Computed values

Formula & Space group & Case & Theory & Remark & Result \\
\hline
4H-SiC & P63mc & Ti on Si's site next to a vacancy of Si, on the hexagonal site of Si and the quasi-cubic site of Si, net spin 2 μB at charge -2 and 1 μB at charge -3 & r2SCAN & such energies were too low in their lab check & vertical photoionization energy (electron release from charge -3) 0.69 eV; vertical emission energy if radiative (hole capture at charge -3) 1.92 eV; vertical photoionization energy (hole release from charge -2) 2.56 eV \\
Al(iPr-amd)Cl2 adsorbed on Al-terminated NiAl(100) & - & iPr-amd: N,N'-diisopropylacetamidinate & rev-vdW-DF2 & - & longest C-N bond length within the adsorbate 1.55 Å; longest Al-Cl bond length within the adsorbate 2.37 Å \\
amorphous oxide of Ga and Zn in the atomic ratio 1:2 & - & O atom (of a hydroxyl; neighbours Zn at 2.01 Å (which has 4 O), Zn at 2.04 Å (4 O), Zn at 2.05 Å (4 O); H at 0.969 Å; 0.97 Å from the defect) at interstitial H (charge +1; as a hydroxyl; nearest metals Zn at 2.4 Å, Zn at 2.5 Å, Zn at 2.6 Å, Zn at 3.2 Å and Zn at 3.2 Å) & r2SCAN & not checked against measurements; a learned potential made the glass; without the cell's charged background, about 0.2 eV higher per unit of positive charge; with the core hole its sign may differ & initial-state O 1s binding-energy shift (relative to its element's mean in the defect-free film) 0.96 eV; initial-state O 1s binding-energy shift (relative to the same atom without the defect) 1.32 eV \\
a-Ga$_{2}$O$_{3}$ & - & Ga atom (bonded to 4 O; 3.51 Å from the defect) at interstitial H (charge +1; as a hydroxyl; nearest metals Ga at 2.4 Å, Ga at 2.5 Å, Ga at 3.0 Å, Ga at 3.1 Å and Ga at 3.2 Å) & HSE06 on r2SCAN geometries & such values missed their lab check; a learned potential made the glass & quadrupole coupling C_Q of ⁷¹Ga 36.8 MHz \\
reaction AlH3(N(CH3)3)* → AlH2(N(CH3)3)* + H* on Al-terminated RuAl(100) precovered with 5.6 Cl per nm² & - & 1.07 nm² surface supercell & harmonic transition-state theory on rev-vdW-DF2 & this method missed its lab check on clean surfaces' barriers; the search may have missed a lower arrangement of the layer; any barrier to entering the layer is left out; may be too fast, as any rise to the separated fragments isn't counted & log10 of the reaction probability per collision from the gas (300 °C, if the layer doesn't block it) 0.0 \\
diamond cubic Si & - & Si$_{\mathrm{i}}$-Al$_{\mathrm{Si}}$ associate, total magnetic moment 1 μB for q = +2 and 0 μB for q = +1 & DD-r2SCAN & it has rearranged away from the named sites; such values missed their lab check & emission width at 0 K (electron capture at charge +2) 0.04 eV; emission width at 0 K (hole capture at charge +1) 0.04 eV \\
B interstitial near the amorphous Al$_{2}$O$_{3}$/amorphous InGaZn$_{4}$O$_{7}$ interface & - & distance to interface 1 = 1.2 Å, in a-InGaZn$_{4}$O$_{7}$, CN(O) = 3 at q = +3, CN(O) = 3 at q = +1 & HSE06 & one site in one model; one charge is only metastable; not converged with the cell's size; its depth differs with its charge; this method missed its lab check; includes rebonding & vertical level above valence band of amorphous InGaZn4O7 (charge +2 to +3) 0.25 eV; relaxation energy after the vertical transition (charge +2 to +3) 4.66 eV; mass-weighted displacement ΔQ between the charge states (+3/+2) 10.5 amu^½ Å \\
W(110)/monoclinic HfO$_{2}$(010)/W(110) with an excess of 5.6 O atoms nm⁻² & - & O vacancy (1.8 Å into the monoclinic HfO2(010) from the electrode's outer plane; nearest its centre are W at 2.0 Å, Hf at 2.0 Å and Hf at 2.2 Å) in a stack & PBEsol on r2SCAN geometries & atoms' shifts narrowly missed their lab check; one small model of the interface & initial-state W 4f binding-energy shift caused by the defect (one atom 2.0 Å from the defect's centre) -0.21 eV; initial-state Hf 4f binding-energy shift caused by the defect (one atom 2.0 Å from the defect's centre) -0.33 eV; initial-state Hf 4f binding-energy shift caused by the defect (one atom 2.2 Å from the defect's centre) -0.02 eV; initial-state O 1s binding-energy shift caused by the defect (one atom 2.2 Å from the defect's centre) -0.82 eV; initial-state W 4f binding-energy shift caused by the defect (one atom 2.3 Å from the defect's centre) -0.22 eV; initial-state O 1s binding-energy shift caused by the defect (one atom 2.5 Å from the defect's centre) -0.08 eV \\
polar Pca2₁ phase of Hf$_{0.75}$Zr$_{0.25}$O$_{2}$ with 6.25 cat.% Ga and compensating vacancies on 1.56% of O sites & - & no applied stress, Hf$_{23}$Zr$_{7}$Ga$_{2}$O$_{63}$ quasirandom supercell (one configuration), homogeneous reversal via polar-spacer layer interchange & r2SCAN+rVV10 & the band's highest image may be no saddle; another path to the same state is lower & volume per cation site (at the transition state) 35.63 Å³; computed band gap (at the transition state) 3.94 eV \\
vacuum-separated ZrO$_{2}$ (101) slab containing 6 cation planes and constructed from the tetragonal structure (space group P42/nmc) & - & hkl with respect to a = 3.6 Å, b = 3.6 Å, c = 5.2 Å, both faces with 2 adsorbed H$_{2}$O, 2 Gd on Zr sites and 1 O vacancy per 45 Å² supercell, dopants at the film centre & one-shot HSE06 on r2SCAN+rVV10 orbitals and geometries & not checked against measurements; sensitive to the arrangement of H; the k-mesh can miss a band edge; 4f levels left out & ionisation energy (face with the higher vacuum level) 7.69 eV; ionisation energy (face with the lower vacuum level) 7.30 eV; electron affinity (face with the higher vacuum level) 2.22 eV; electron affinity (face with the lower vacuum level) 1.84 eV; computed band gap (counting any surface states) 5.47 eV \\
Ge(100)-(2×1), with one SH and one H on each dimer, and every SH on the same side of the row & - & band of the Ge-H stretch of GeH bonded to three Ge (4 modes per cell) at the reacting site before the step S-H* + HfCl4 → S-HfCl3* + HCl, 1.3 nm² cell & PBEsol & not checked against measurements & infrared intensity (per cell, field normal to the surface) 33 km/mol \\
Ge–N bond scission by H$_{3}$PO$_{4}$(aq) in the GeF$_{3}$-NH$_{2}$ cluster model of an oxidized Ge nitride surface & - & associative attack at 1 molar etchant, with 3 more water molecules included explicitly & ωB97M-V/SMD//B3LYP-D4 & this method missed its lab check & gas-phase electronic part of the Gibbs energy barrier at 25 °C 89.2 kJ/mol; continuum solvation part of the Gibbs energy barrier at 25 °C 5.5 kJ/mol; zero-point part of the Gibbs energy barrier at 25 °C -5.1 kJ/mol; thermal enthalpy part of the Gibbs energy barrier at 25 °C -1.3 kJ/mol; entropic (-TΔS) part of the Gibbs energy barrier at 25 °C 2.5 kJ/mol \\